First-principles data

## Ni2GeSi (P21/m)
PET-OMat-S (machine-learned potential) results
cell volume per atom: 12.9 Å^3/atom

## TaVN2 (Imm2), (100) facet, 7.2 Å slab
PBEsol results
remark: doubtful: it includes the strain energy of another functional's geometry
surface energy: 3.56 J/m^2

## AgAsO2 (C2), (001) facet, 18.9 Å slab
WC results
remark: doubtful: it includes the strain energy of another functional's geometry
surface energy: 0.31 J/m^2

## 2H delafossite CuGaO2, neutral antisite copper on the gallium sublattice, supercell size: 32 atoms, reference: pure elements
PET-OMat-S (machine-learned potential) results
defect formation energy: 3.13 eV

## Zn2SSe (P-4m2), -1% biaxial strain in the (001) plane
HSE06@PBE results
calculated widest gap in the density of states around EF: 2.528 eV
calculated HOMO-LUMO gap: 2.528 eV

## hcp Pd (P63/mmc), (10-10) facet, 4.7 Å slab
r²SCAN results
average DOS within approximately ±0.2 eV of the Fermi level: 1.660 states/eV per atom

## InAlN2 (Pmc21), (010) facet, 17.4 Å slab
PBE0@PBE results
ionization energy: 6.34 eV

## orthorhombic W2C, (001) facet, 7.8 Å slab
r²SCAN results
remark: doubtful: it includes the strain energy of another functional's geometry
surface energy: 3.54 J/m^2

## α-quartz SiO2, neutral oxygen vacancy, cell size N_atoms = 27
PBEsol results
average displacement of first-nearest-neighbor atoms away from the defect site: -0.323 Å
maximum host-atom displacement Δr_max: 0.680 Å

## TaMo2ReS8 (Pmm2), neutral sulfur vacancy (site 2 of 4), supercell size: 24 atoms, reference: pure elements
LDA results
remark: doubtful: it includes the strain energy of another functional's geometry
defect formation energy: 3.80 eV

## Ge3SSeTe (P3m1), (11-20) surface, 9.9 Å film
AM05 results
calculated smallest direct gap: 0.765 eV

## Co2Br5Cl (Amm2)
LDA results
harmonic mean of the directional hole effective masses: 3.287 m₀

## Li7Pb2 (Cmmm), antimony dopant on a lead site (next to 13 Li and 1 Pb), 1 in every 8 substituted
r²SCAN+rVV10 results
energy of substitution: -1.18 eV

## ScAlO3 (R3c)
r²SCAN results
calculated widest gap in the density of states around EF: 5.229 eV
calculated HOMO-LUMO gap: 5.229 eV

## L12 ScAl3 (Pm-3m), (111) facet, 9.4 Å slab
PBEsol results
⟨dNN⟩: 2.848 Å
distance between the top and bottom atomic planes of the slab: 7.329 Å
closest atom–atom distance: 2.835 Å

## rammelsbergite (NiAs2), (100) facet, 9.3 Å slab
PBE results
surface energy: 1.17 J/m^2

## WMoO4 (Cm), sheet, 3 layers
PBE+D3(BJ) results
cleavage energy: 0.49 J/m^2

## Al2Cu (Immm), (001) facet, 16.6 Å slab
r²SCAN+D3(BJ) results
work function: 4.24 eV

## InGaAsSb (R3m), (11-20) surface, 4.4 Å film
PW91 results
calculated energy band gap: 1.20 eV

## Ti3GeO8 (P2/m), neutral oxygen vacancy (site 4 of 4), supercell size: 48 atoms, reference: pure elements
PBE results
defect formation energy: 4.32 eV

## ScInO3 (R-3)
LDA results
remark: doubtful: it includes the strain energy of another functional's geometry
formation enthalpy: -2.83 eV/atom

## SnMoS4 (Cm)
LDA results
average DOS within approximately ±0.2 eV of the Fermi level: 0.346 states/eV per atom

## zinc-blende ZnO, (110) facet, 11.5 Å slab
HSE06@PBE results
calculated energy band gap: 2.61 eV
measured: bulk ZnO (zinc blende, F-43m): band gap = 3.27 eV

## cubic ScN, (001) facet, 4.5 Å slab
optB88-vdW results
ionization energy: 3.33 eV